| crystal | space group | theory | result |
|---|---|---|---|
| LaRh₃Bi | Imma, no. 74 | DFT-r2SCAN | Im ε_inter at ħω = 3 eV 14; Im ε_inter at ħω = 5 eV 8.3 |
| Ti2RhPd2 | Cmcm | DFT-r2SCAN | Im ε_inter at ħω = 3 eV 26; Im ε_inter at ħω = 5 eV 10 |
| Pd₃Pt₂Au₃ | Immm, no. 71 | DFT-r2SCAN | Im ε_inter at ħω = 0.5 eV 91; Im ε_inter at ħω = 0.75 eV 54; Im ε_inter at ħω = 1 eV 41; Im ε_inter at ħω = 1.25 eV 31; Im ε_inter at ħω = 1.5 eV 25; Im ε_inter at ħω = 2 eV 17 |
| VRhIrZn | F-43m, no. 216 | DFT-r2SCAN | Im ε_inter at ħω = 0.5 eV 59; Im ε_inter at ħω = 0.75 eV 28; Im ε_inter at ħω = 1 eV 25; Im ε_inter at ħω = 1.25 eV 30; Im ε_inter at ħω = 1.5 eV 29; Im ε_inter at ħω = 2 eV 32 |
| CoInSn | F-43m, no. 216 | DFT-r2SCAN | Im ε_inter at ħω = 3 eV 12; Im ε_inter at ħω = 5 eV 11 |
| La₅BiSb₄ | R-3m, no. 166 | r2SCAN+rVV10 | Im ε_inter at ħω = 0.5 eV 6.1; Im ε_inter at ħω = 0.75 eV 12; Im ε_inter at ħω = 1 eV 12; Im ε_inter at ħω = 1.25 eV 12; Im ε_inter at ħω = 1.5 eV 11; Im ε_inter at ħω = 2 eV 9.3 |
| GaHfTe | P4/nmm | DFT-r2SCAN | Im ε_inter at ħω = 3 eV 16; Im ε_inter at ħω = 5 eV 12 |
| CaTiPt₂Al | I-4m2, no. 119 | DFT-r2SCAN | Im ε_inter at ħω = 3 eV 12; Im ε_inter at ħω = 5 eV 8.2 |
| Y₂NiTe | Cmcm, no. 63 | DFT-r2SCAN | Im ε_inter at ħω = 3 eV 8.5; Im ε_inter at ħω = 5 eV 8.1 |
| Y₃Ag₂Ga | P-3m1, no. 164 | DFT-r2SCAN | Im ε_inter at ħω = 0.5 eV 42; Im ε_inter at ħω = 0.75 eV 33; Im ε_inter at ħω = 1 eV 17; Im ε_inter at ħω = 1.25 eV 16; Im ε_inter at ħω = 1.5 eV 17; Im ε_inter at ħω = 2 eV 13 |
| BaPdAg2In | Imm2 | DFT-r2SCAN | Im ε_inter at ħω = 0.5 eV 56; Im ε_inter at ħω = 0.75 eV 47; Im ε_inter at ħω = 1 eV 25; Im ε_inter at ħω = 1.25 eV 25; Im ε_inter at ħω = 1.5 eV 20; Im ε_inter at ħω = 2 eV 11 |
| CsCl-type RhIn | Pm-3m, no. 221 | DFT-r2SCAN | Im ε_inter at ħω = 0.5 eV 17; Im ε_inter at ħω = 0.75 eV 22; Im ε_inter at ħω = 1 eV 19; Im ε_inter at ħω = 1.25 eV 17; Im ε_inter at ħω = 1.5 eV 15; Im ε_inter at ħω = 2 eV 16 |
| ordered NbW₁.₅Mo₀.₅ | Imma, no. 74 | DFT-r2SCAN | Im ε_inter at ħω = 3 eV 21; Im ε_inter at ħω = 5 eV 26 |
| Ca₄SiP | P4/mmm, no. 123 | DFT-r2SCAN | Im ε_inter at ħω = 3 eV 7.4; Im ε_inter at ħω = 5 eV 7.9 |
| LaB2C | Pbam | DFT-r2SCAN | Im ε_inter at ħω = 3 eV 8.2; Im ε_inter at ħω = 5 eV 7.1 |
| Zr3Ni2PdAl3 | P-62m | DFT-r2SCAN | Im ε_inter at ħω = 0.5 eV 25; Im ε_inter at ħω = 0.75 eV 36; Im ε_inter at ħω = 1 eV 29; Im ε_inter at ħω = 1.25 eV 27; Im ε_inter at ħω = 1.5 eV 26; Im ε_inter at ħω = 2 eV 29 |
| Zr4AuInN2 | P-6m2 | DFT-r2SCAN | Im ε_inter at ħω = 3 eV 13; Im ε_inter at ħω = 5 eV 7.2 |
| LaIrPdGa₂ | P4/nmm, no. 129 | DFT-r2SCAN | Im ε_inter at ħω = 3 eV 12; Im ε_inter at ħω = 5 eV 6.7 |
| SrCa₂Zn₂ | Cmmm, no. 65 | DFT-r2SCAN | Im ε_inter at ħω = 3 eV 2.7; Im ε_inter at ħω = 5 eV 3.1 |
| Ti₃PdC | Imma, no. 74 | DFT-r2SCAN | Im ε_inter at ħω = 0.5 eV 40; Im ε_inter at ħω = 0.75 eV 35; Im ε_inter at ħω = 1 eV 34; Im ε_inter at ħω = 1.25 eV 28; Im ε_inter at ħω = 1.5 eV 18; Im ε_inter at ħω = 2 eV 18 |
| LuRhPo | F-43m, no. 216 | DFT-r2SCAN | Im ε_inter at ħω = 0.5 eV 12; Im ε_inter at ħω = 0.75 eV 8.7; Im ε_inter at ħω = 1 eV 7.8; Im ε_inter at ħω = 1.25 eV 9.6; Im ε_inter at ħω = 1.5 eV 9.7; Im ε_inter at ħω = 2 eV 12 |
| Zr2CuZn3 | P63/mmc | DFT-r2SCAN | Im ε_inter at ħω = 3 eV 10; Im ε_inter at ħω = 5 eV 7.8 |
| Co₄Si | I4/m, no. 87 | DFT-r2SCAN | Im ε_inter at ħω = 3 eV 10; Im ε_inter at ħω = 5 eV 6.0 |
| Ti4AlGe6Si | I-4m2 | DFT-r2SCAN | Im ε_inter at ħω = 0.5 eV 34; Im ε_inter at ħω = 0.75 eV 41; Im ε_inter at ħω = 1 eV 39; Im ε_inter at ħω = 1.25 eV 29; Im ε_inter at ħω = 1.5 eV 28; Im ε_inter at ħω = 2 eV 26 |
| Sr₂Pt | Pnnm, no. 58 | DFT-r2SCAN | Im ε_inter at ħω = 0.5 eV 33; Im ε_inter at ħω = 0.75 eV 28; Im ε_inter at ħω = 1 eV 24; Im ε_inter at ħω = 1.25 eV 20; Im ε_inter at ħω = 1.5 eV 18; Im ε_inter at ħω = 2 eV 8.9 |
| La₄Au₂O | Cmce, no. 64 | DFT-r2SCAN | Im ε_inter at ħω = 0.5 eV 46; Im ε_inter at ħω = 0.75 eV 39; Im ε_inter at ħω = 1 eV 31; Im ε_inter at ħω = 1.25 eV 29; Im ε_inter at ħω = 1.5 eV 23; Im ε_inter at ħω = 2 eV 14 |
| CuSbS | Pnma | DFT-r2SCAN | Im ε_inter at ħω = 3 eV 14; Im ε_inter at ħω = 5 eV 8.4 |
| RhIrPdPt | R3m | DFT-r2SCAN | Im ε_inter at ħω = 0.5 eV 192; Im ε_inter at ħω = 0.75 eV 142; Im ε_inter at ħω = 1 eV 79; Im ε_inter at ħω = 1.25 eV 47; Im ε_inter at ħω = 1.5 eV 38; Im ε_inter at ħω = 2 eV 27 |
| Hf₃NiIr₂ZnAl₂ | Amm2, no. 38 | DFT-r2SCAN | Im ε_inter at ħω = 3 eV 16; Im ε_inter at ħω = 5 eV 11 |
| Ba₂GaGeAs | P2₁/m, no. 11 | r2SCAN+rVV10 | Im ε_inter at ħω = 0.5 eV 1.8; Im ε_inter at ħω = 0.75 eV 12; Im ε_inter at ħω = 1 eV 16; Im ε_inter at ħω = 1.25 eV 12; Im ε_inter at ħω = 1.5 eV 9.4; Im ε_inter at ħω = 2 eV 10 |
| La₂Cu₄Zn₃In | P-4m2, no. 115 | DFT-r2SCAN | Im ε_inter at ħω = 0.5 eV 97; Im ε_inter at ħω = 0.75 eV 59; Im ε_inter at ħω = 1 eV 46; Im ε_inter at ħω = 1.25 eV 34; Im ε_inter at ħω = 1.5 eV 20; Im ε_inter at ħω = 2 eV 14 |
| ZrPdAs | P-62m, no. 189 | DFT-r2SCAN | Im ε_inter at ħω = 0.5 eV 41; Im ε_inter at ħω = 0.75 eV 23; Im ε_inter at ħω = 1 eV 17; Im ε_inter at ħω = 1.25 eV 21; Im ε_inter at ħω = 1.5 eV 18; Im ε_inter at ħω = 2 eV 18 |